compound; symmetry; experiment; method; result
CaPbF6; R-3; -; r2SCAN; ΔHf -2.91 eV/atom
CoSO4; Pnma; density = 3.71 g/cm³ (H0_9 type); r2SCAN+U; mass density 3.75 g/cm^3